Simulation summary

Q: What does SevenNet-0 (machine-learned potential) give for Fe2CoPt3NiRh (Pm) (2/2 SL)?
A: The G_Hill is 57.49 GPa and the Young's modulus (Voigt–Reuss–Hill average) is 156.7 GPa.

Q: What does HSE give for a 2D sheet of GeBi2SeTe3 (bilayer, 180° twist, Te on top of Se) (remark: doubtful: the step to a band edge, which was taken from another method's bands, may not hold here)?
A: The computed E_gap is 0.00 eV.

Task: estimate the GGA-PBE result for Zr2TaNbC2N2 (Pc) (2/2 SL) (remark: doubtful: it includes the strain energy of another functional's geometry).
Answer: formation energy per atom -1.14 eV atom⁻¹

Task: estimate the GGA-PBEsol result for 2H-germanium.
Answer: computed E_gap 0.00 eV